Computed values

When V3Ge on Si(111) is calculated with DFT (r2SCAN), the interface energy is 0.579 J/m².
We ran DFT (r2SCAN) on Ga₂AsSb (110) contacted by MoSi₂ and found that its interface energy is 1.62 J/m².